We ran scalar-relativistic LDA on an isolated pair of neutral K and Zr atoms (lowest electronic state found, spin-unrestricted) (remark: unlike r2SCAN's) and found that its number of unpaired electrons (nα − nβ) at r = 0.8 Å is 1 and its number of unpaired electrons (nα − nβ) at r = 1.2 Å is 3.
When an isolated pair of neutral Rh and Cs atoms (lowest electronic state found, spin-unrestricted) is calculated with scalar-relativistic r²SCAN (remark: spin-contaminated, so the true ground state's may differ), the number of unpaired electrons (nα − nβ) at r = 0.7 Å is 0.00 and the number of unpaired electrons (nα − nβ) at r = 0.9 Å is 0.00.
When an isolated pair of neutral Ar and V atoms (lowest electronic state found, spin-unrestricted) is calculated with scalar-relativistic Hartree-Fock (remark: unlike r2SCAN's), the number of unpaired electrons (nα − nβ) at r = 2.6 Å is 3 and the number of unpaired electrons (nα − nβ) at r = 2.8 Å is 3.
When an isolated pair of neutral Kr and Cs atoms (lowest electronic state found, spin-unrestricted) is calculated with scalar-relativistic r²SCAN, the number of unpaired electrons (nα − nβ) at r = 0.3 Å is 1, the number of unpaired electrons (nα − nβ) at r = 0.35 Å is 1, the number of unpaired electrons (nα − nβ) at r = 0.4 Å is 1, the number of unpaired electrons (nα − nβ) at r = 0.45 Å is 1, the number of unpaired electrons (nα − nβ) at r = 0.5 Å is 1 and the number of unpaired electrons (nα − nβ) at r = 0.6 Å is 5.
When an isolated Ga⁰–In⁰ atom pair (lowest electronic state found, unrestricted calculation) is calculated with scalar-relativistic Hartree-Fock (remark: unlike r2SCAN's), the number of unpaired electrons (nα − nβ) at r = 0.35 Å is 2.
We ran scalar-relativistic Hartree-Fock on an isolated pair of neutral Ru and Pb atoms (lowest electronic state found, spin-unrestricted) (remark: unlike r2SCAN's) and found that its number of unpaired electrons (nα − nβ) at r = 0.4 Å is 2, its number of unpaired electrons (nα − nβ) at r = 0.5 Å is 2, its number of unpaired electrons (nα − nβ) at r = 1.3 Å is 2, its number of unpaired electrons (nα − nβ) at r = 1.4 Å is 2, its number of unpaired electrons (nα − nβ) at r = 1.5 Å is 2 and its number of unpaired electrons (nα − nβ) at r = 1.6 Å is 4.
When an isolated Mg⁰–Ge⁰ atom pair (lowest electronic state found, unrestricted calculation) is calculated with scalar-relativistic r²SCAN, the number of unpaired electrons (nα − nβ) at r = 1.8 Å is 2, the number of unpaired electrons (nα − nβ) at r = 2 Å is 2, the number of unpaired electrons (nα − nβ) at r = 2.2 Å is 2 and the number of unpaired electrons (nα − nβ) at r = 2.4 Å is 2.
When an isolated Se⁰–Rb⁰ atom pair (lowest electronic state found, unrestricted calculation) is calculated with scalar-relativistic CCSD(T) (remark: unlike r2SCAN's), the number of unpaired electrons (nα − nβ) at r = 0.4 Å is 1.
When an isolated pair of neutral Li and Na atoms (lowest electronic state found, spin-unrestricted) is calculated with scalar-relativistic ωB97M-V (remark: unlike r2SCAN's), the number of unpaired electrons (nα − nβ) at r = 0.07 Å is 0.00, the number of unpaired electrons (nα − nβ) at r = 0.2 Å is 0.00, the number of unpaired electrons (nα − nβ) at r = 0.25 Å is 0.00, the number of unpaired electrons (nα − nβ) at r = 0.3 Å is 0.00, the number of unpaired electrons (nα − nβ) at r = 0.35 Å is 0.00 and the number of unpaired electrons (nα − nβ) at r = 0.4 Å is 0.00.
When an isolated B⁰–Sr⁰ atom pair (lowest electronic state found, unrestricted calculation) is calculated with scalar-relativistic r²SCAN, the number of unpaired electrons (nα − nβ) at r = 1.5 Å is 1, the number of unpaired electrons (nα − nβ) at r = 1.6 Å is 1, the number of unpaired electrons (nα − nβ) at r = 1.8 Å is 3, the number of unpaired electrons (nα − nβ) at r = 2 Å is 3 and the number of unpaired electrons (nα − nβ) at r = 2.2 Å is 3.
When an isolated Re⁰–Au⁰ atom pair (lowest electronic state found, unrestricted calculation) is calculated with scalar-relativistic LDA (remark: unlike r2SCAN's), the number of unpaired electrons (nα − nβ) at r = 2.2 Å is 4.
We ran scalar-relativistic Hartree-Fock on an isolated pair of neutral Sc and Cs atoms (lowest electronic state found, spin-unrestricted) (remark: unlike r2SCAN's) and found that its number of unpaired electrons (nα − nβ) at r = 0.35 Å is 4 and its number of unpaired electrons (nα − nβ) at r = 1.5 Å is 4.